Simulation summary

DFT (r2SCAN) predicts that GdAlCO [R-3m] has a mean Bader basin volume (Gd) of 14.6 Å³, a mean Bader basin volume (Al) of 4.9 Å³, a mean Bader basin volume (C) of 21.3 Å³ and a mean Bader basin volume (O) of 14.5 Å³.